Simulation summary

amorphous HfO2 with 6.7 OH per nm², C atom (bonded to 3 F and C; C-F 1.33 to 1.38 Å, C-C 1.51 Å) of intact adsorbed hexafluoroacetylacetone (enol), coverage 0.84 per nm² by r2SCAN ΔSCF on r2SCAN+rVV10 geometries (remark: not checked against measurements; one small patch, and a learned potential made the glass; at best metastable, as a reacted form is lower; a bond of the surface opens) -> initial-state part of the C 1s shift (relative to C bonded to 3 F and C in gaseous Hhfac, 1.32, 1.34, 1.35 and 1.54 Å from its heavy neighbours) -0.08 eV
gaseous CH3CH2CH2CHOH by ωB97M-V//ωB97X-D3(BJ) (remark: not checked against measurements) -> IP_ad 6.37 eV
model native oxide of Cu: Cu$_2$O(100), bridging OH coverage 5.6 per nm², reaction O-H* + MoCl5 → O-MoCl4* + HCl at a full inhibitor layer of aniline (bound by aniline + OH* → C6H6N* + H2O; 4.2 per nm²), 1.43 nm² supercell by r2SCAN+rVV10 (remark: not checked against measurements; the adsorbed precursor is ionized, so this holds only at about one per cell) -> activation barrier from the adsorbed state 2.25 eV
decomposition of adsorbed Si(CH$_3$)$_3$(OC(CH$_3$)(CHC(CH$_3$)(O))) to adsorbed Si(CH$_3$)$_2$(OC(CH$_3$)(CHC(CH$_3$)(O))) and adsorbed CH$_3$ on Ir(111) by harmonic transition-state theory on rev-vdW-DF2 (remark: this method missed its lab check on barriers) -> 200 °C forward rate constant, log10(k/s⁻¹) -0.5, 300 °C forward rate constant, log10(k/s⁻¹) 1.5, 400 °C forward rate constant, log10(k/s⁻¹) 3.0, log10 of the reverse rate constant in s⁻¹ at 300 °C, per site at unit coverages -5.7, log10 of the reaction probability per gas-surface collision at 300 °C -0.6
(101) surface of α-cristobalite SiO$_2$ with 4.9 Q³ silanols/nm², band of the antisymmetric Ru-C stretch of CH bonded to two C and Ru (one mode per cell) at the reacting site after the step O-H* + RuCp2 → O-Ru(C5H5)* + CpH, cell area 1.6 nm² by rev-vdW-DF2 (remark: not checked against measurements; the product may have lower forms) -> infrared band strength per cell for out-of-plane polarisation 1.5 km/mol
substitutional Pt at a top-layer Si site of Co/Si-terminated CoSi(100) by r2SCAN+rVV10 on rescaled rev-vdW-DF2 geometries (remark: the same calculation in rev-vdW-DF2 missed its lab check on pure metals; the slab may have a lower magnetic state; the clean slab may be magnetic) -> formation energy of substitutional Pt on the Si site (referenced to the elemental solids) 1.55 eV
solid Ta(tBu-amd)2(NtBu)F, molecular crystal, space group P21/c, 4 formula units per primitive cell, an ordered model of a disordered crystal by r2SCAN-D4//rev-vdW-DF2 (remark: the same calculation in rev-vdW-DF2 missed its lab check on differences between like compounds) -> static-lattice sublimation energy 123.2 kJ/mol, enthalpy of sublimation at 298 K, estimated as the static sublimation energy minus 2RT 118.2 kJ/mol, static sublimation energy (D4 dispersion term only) 86.2 kJ/mol
hydrolysis of the Si–O bond in the SiO$_2$ cluster model Si(OH)$_3$-OSiH$_3$ by H2O in aqueous solution, no further explicit waters, etchant at 1 mol/L, associative path by ωB97M-V/C-PCM//B3LYP-D4 (remark: this method missed its lab check) -> G(reactant complex) − G(separated reactants) at 25 °C 9.3 kJ/mol, G$_{rel}$ of the 1st TS (forming Si–O bond, 25 °C, zero at separated reactants) 104.8 kJ/mol, ΔG(INT) vs. separated reactants (adduct, 25 °C) 101.6 kJ/mol, relative Gibbs energy of TS2 (Si-O cleavage and H transfer, 25 °C, separated reactants = 0) 142.0 kJ/mol, Gibbs energy ΔG of the post-reactive complex relative to the reactants at infinite separation (25 °C) 29.5 kJ/mol
bare copper(111), reaction Ru(tmm)(CO)3 → Ru(tmm)(CO)2* + CO* (Ru(tmm)(CO)3 = tricarbonyl(trimethylenemethane)ruthenium) at a full inhibitor layer of hexanethiol (bound by HexSH → C6H13S* + ½ H2; 6.1 per nm²), less one molecule per cell,, supercell area 1.48 nm², p$_{gas}$ = 10 Pa by transition-state theory on optB88-vdW//r2SCAN+rVV10 (remark: not checked against measurements; an unconfirmed saddle; the inhibitors move aside, over an unknown barrier; the product can fall back, so it assumes a further step that takes 1 s; with estimated vibrations) -> log10 of the net rate per site in s⁻¹ at 150 °C, for this reaction in the absence of competing ones -42.2, log10 of the net rate per site in s⁻¹ at 250 °C, for this reaction in the absence of competing ones -36.6, log10 of the net rate per site in s⁻¹ at 350 °C, for this reaction in the absence of competing ones -32.8
AsCl$_3$/hydroxylated α-Al$_2$O$_3$(0001), bridging OH density 15.3 nm⁻², intact molecule, surface coverage 0.73 nm^-2 by r2SCAN+rVV10 (remark: not checked against measurements) -> adsorbate binding energy E$_b$ (more negative = stronger binding) -0.80 eV
amorphous oxide with a metal composition of In:Ga:Zn = 1:1:4, Zn atom (bonded to 4 O; to 5 O without the defect; 3.89 Å from the defect) at an O vacancy holding two H (charge 0; as two H on metals; the missing O was bonded to 1 In and 3 Zn; nearest metals Zn at 1.9 Å, Zn at 2.1 Å, Zn at 2.3 Å, In at 2.6 Å and Zn at 3.1 Å) by LAK on r2SCAN geometries (remark: such values missed their lab check; a learned potential made the glass) -> ⁶⁷Zn quadrupole coupling constant (C_Q) -13.9 MHz
wurtzite Al$_{0.67}$Sc$_{0.33}$N doped with 16.7% B on the cation sites, (0001) film, in-plane biaxial strain -2%, a single quasi-random Al$_{24}$Sc$_{16}$B$_8$N$_{48}$ configuration by GGA-PBEsol (remark: not checked against measurements) -> lattice parameter a 3.158 Å, lattice constant c 4.934 Å
bare Pt(111), O atom (in CO; bonded to C) of the adsorbed product of the step Ru(dmbd)(CO)3 → Ru(dmbd)(CO)2* + CO* (dmbd = 2,3-dimethylbutadiene), coverage 0.94 per nm² by PBEsol ΔSCF on r2SCAN+rVV10 geometries (remark: not checked against measurements; the program warned about the relaxation's electronic state; the product may have lower forms) -> ΔBE(O 1s) vs. O bonded to C in Ru(dmbd)(CO)$_3$(g) (adsorbate-free surface work function added) -2.84 eV
amorphous In-Ga-Zn oxide (In:Ga:Zn = 2:1:2), O atom (bonded to 1 Ga and 3 Zn at 1.87 to 2.47 Å), defect-free, quenched sample 1 by r²SCAN (remark: such values missed their lab check; a learned potential made the glass) -> C_Q(¹⁷O) 2.65 MHz, asymmetry η$_Q$ of the quadrupole coupling tensor 0.79
dissociative electron ionisation of an isolated AlH(OH) molecule into AlH⁺, neutral OH and 2 outgoing electrons by B2GP-PLYP-D3(BJ)//ωB97X-D3(BJ) (remark: not checked against measurements) -> thermodynamic threshold (T = 0 K) 12.17 eV
bare β-Si3N4(0001), Si atom (in ClH2Si; bonded to 2 H and Cl, and to N of the surface) of reacted SiH2Cl2 (split into ClH2Si (on N and Si) and Cl (on Si)), coverage 0.67 per nm² by r2SCAN on r2SCAN+rVV10 geometries (remark: the surface is metastable, as it has a lower form; other products may be lower) -> Q$_{Bader}$ of Si (ground state) 2.76 e, Bader charge on core-ionised Si, counting the hole's positive charge 2.10 e, screening electrons gained by the adsorbate with the core hole (Bader count, which overstates charge transfer) 0.46
initially bare Ge(100), with buckled dimers (p(2×2)), after adsorbing 4.7 Br per nm², removal of one surface atom as GeBr2(g), 1.28 nm² cell by HSE06//r2SCAN+rVV10 (remark: not checked against measurements; an upper bound) -> energy of removal at the most favourable site found, using surface ligands where any are needed 3.08 eV
hydrolysis of the Ga–As bond in the GaAs cluster model Ga(OH)$_2$(H$_2$O)-AsH$_2$ by H2O in aqueous solution, no further explicit waters, etchant at 1 mol/L, hydrolysis by ωB97M-V/C-PCM//B3LYP-D4 (remark: this method missed its lab check; includes the metal's uptake of water; the metal may hold too few waters) -> G(reactant complex) − G(separated reactants) at 25 °C 0.7 kJ/mol, Gibbs energy of the first transition state relative to the separated reactants (2 H transfers, 25 °C) 103.3 kJ/mol, Gibbs free energy of the intermediate (bond intact, no new ligand other than water on the metal) relative to the separated reactants at 25 °C 44.3 kJ/mol, Gibbs energy ΔG of the post-reactive complex relative to the reactants at infinite separation (25 °C) 32.1 kJ/mol
4H-SiC, N$_\text{i}$–O$_\text{i}$ complex, 4H host, defect with charge +1 and Cs point-group symmetry by RPBE at r2SCAN's lattice -> average distance between the defect N atom and 2 neighboring C atoms 1.465 Å, length of the defect's O-C bond 1.454 Å
4H-SiC (P63mc) with Ge on 1.56% of the C sites (7.6×10²⁰ cm⁻³), periodic array of neutral dopants, site beside 4 Si (quasi-cubic), at the undoped r2SCAN lattice, site symmetry 3m, no spin-orbit coupling by HSE06 on r2SCAN geometries (remark: not checked against measurements; another form is close in energy, and other methods may prefer it) -> free carriers per dopant in the host bands 0.00, calculated eigenvalue gap between occupied and empty bands of the doped system on the k-mesh used 2.639 eV
amorphous Ga2O3, Ga atom (neighbours O at 1.87, 1.89, 1.94, 1.98 and 2.17 Å; nearest metal Ga at 2.83 Å; 1.9 Å from the defect) at an O vacancy (charge +1; the missing O was bonded to 3 Ga; nearest metals Ga at 1.8 Å, Ga at 1.9 Å, Ga at 2.2 Å, Ga at 3.4 Å and Ga at 3.5 Å) by HSE06 on r2SCAN geometries (remark: a learned potential made the glass; this form is never the stable one in HSE06) -> s-orbital spin population in the atom's PAW sphere 0.009 electrons, spin-up minus spin-down p occupancy of the atom's PAW sphere 0.016 electrons, on-site d spin population (PAW sphere) 0.009 electrons
pre-reaction complex in the gas-phase reaction of Al(CH$_3$)$_3$ with cyclo[OSiH$_2$OSiH$_2$OSiH$_2$] to give Al(OSiH$_2$OSiH$_2$OSiH$_2$CH$_3$)(CH$_3$)$_2$, singlet; second reactant: a molecular model of a siloxane ring of three Si; surface modeled: silica by r2SCAN-D4//ωB97X-D3(BJ) (remark: not checked against measurements) -> H(298 K) − ΣH(free reactants, 298 K) -57.8 kJ/mol
the transition state in the aqueous cleavage of the Ga-O bond of Ga(OH)2(H2O)-OZn(OH)(H2O)2 (a cluster model of an oxide of In, Ga, Zn or Sn, such as IGZO or ITO) by OH⁻, 3 further explicit waters, etchant at 1 mol/L, hydrolysis; at this point: Ga-O breaks by ωB97M-V/SMD//B3LYP-D4 -> Ga-O WBO (bond to leaving group) 0.16, q$_{IAO}$(central Ga) 1.29 e, leaving O atom charge (IAO) -1.09 e
rutile GeO$_2$, V$_\text{O}$, charge 0, atom: Ge with 5 O at 1.90 to 1.94 Å, 1.8 Å from the defect by HSE06 ΔSCF on r2SCAN geometries (remark: such values missed their lab check) -> E$_B$(Ge 2p) − E$_B$(Ge 2p, perfect crystal) -0.86 eV
aqueous cleavage of the Si-O bond of Si(OH)3-OAl(OH)3⁻ (a cluster model of a silicate of Al) by H3PO4, 3 additional explicit water molecules, 1 M etchant, associative mechanism by PBE0-D3(BJ)/SMD//B3LYP-D4 (remark: this method missed its lab check; includes the metal's uptake of water; the metal may hold too few waters; forms with a further bridge, which can be much lower, were left out) -> G(reactant complex) − G(separated reactants) at 25 °C -29.2 kJ/mol, G$_{rel}$ of the 1st TS (forming Si–O bond, 25 °C, zero at separated reactants) 49.5 kJ/mol, ΔG for forming the first intermediate, an adduct, from the separate reactants at 25 °C 34.8 kJ/mol, TS2 free energy referenced to the free reactants (H-transfer step, T = 25 °C) 40.7 kJ/mol, ΔG of the second intermediate vs. separated reactants (adduct, 25 °C) 35.8 kJ/mol, free energy of the third transition state (Si-O bond breaking) with respect to the isolated reactants at 25 °C 50.9 kJ/mol
Be + Re system (two neutral atoms in free space), lowest state found, E(AB) − E(A) − E(B) by scalar-relativistic r2SCAN (remark: not checked against measurements) -> interatomic potential energy U(r) at r = 0.15 Å 8812.7 eV, interatomic potential energy U(r) at r = 0.2 Å 4854.9 eV, interatomic potential energy U(r) at r = 0.25 Å 2951.5 eV, interatomic potential energy U(r) at r = 0.3 Å 1928.5 eV, interatomic potential energy U(r) at r = 0.35 Å 1314.7 eV, interatomic potential energy U(r) at r = 0.4 Å 919.0 eV
GaN, Fe$_\text{Ga}$, charge -1, spin 2, about Cs symmetry, nucleus: Ga with 4 N at 1.90 to 1.97 Å, 3.18 Å from the atom with the most spin by DD-PBE0 on HSE06 geometries (remark: the isotropic part lacks core polarization) -> A$_{iso}$(⁶⁹Ga) 9.08 MHz, b(⁶⁹Ga) (axial hf term, A∥ = a + 2b) 0.73 MHz
Si2ON2 (Cmc21), Ag on Si's site by DD-RSH-CAM -> distance between Ag and its nearest neighbor O in the -2 charge state 1.98 Å, Δr(Ag) from the lattice site, q = -2 0.50 Å, distance between Ag and its nearest neighbor O in the -3 charge state 2.05 Å, Δr(Ag) from the lattice site, q = -3 0.67 Å, distance between Ag and its nearest neighbor N in the -5 charge state 2.25 Å, Δr(Ag) from the lattice site, q = -5 0.95 Å
cyclo[CH(O)CH$_2$CH$_2$CHCHCH$_2$CH$_2$CH]* on Ru(0001) by rev-vdW-DF2 -> sum of net atomic Bader charges over the adsorbate -0.95 e, ΔΦ$_{ads}$ at an area of 1.02 nm² per adsorbate -1.22 eV, highest harmonic wavenumber of the adsorbate 2988 cm^-1
Mg and Hf co-doped wurtzite AlN (16.7% and 16.7% of cation sites, respectively), (0001) film, in-plane biaxial strain +1%, a single quasi-random Al$_{32}$Mg$_8$Hf$_8$N$_{48}$ configuration by DFT-LDA (remark: not checked against measurements) -> low-frequency dielectric constant for E ⊥ c, clamped cell 9.41, low-frequency dielectric constant for E ∥ c, clamped cell 13.40
monoclinic InGaZnO$_4$ (No. 10), Zn$_\text{Ga}$, Ga and Zn ordered in rows, charge -1, atom: Ga with 5 O at 1.86 to 2.02 Å, 3.1 Å from the defect by r2SCAN ΔSCF (remark: such values missed their lab check, which had only other elements) -> E$_B$(Ga 2p) − E$_B$(Ga 2p, perfect crystal) -0.59 eV, initial-state contribution to the Ga 2p core-level shift relative to the perfect crystal -0.59 eV, final-state term of the Ga 2p CLS (referenced to the defect-free bulk) 0.00 eV
gas-phase reaction Ga(NMe2)3 → GaH(NMe2)2 + MeN=CH2 by r2SCAN-D4//PBE0-D3(BJ) (remark: not checked against measurements) -> ΔH‡ (298 K), one step 171.7 kJ/mol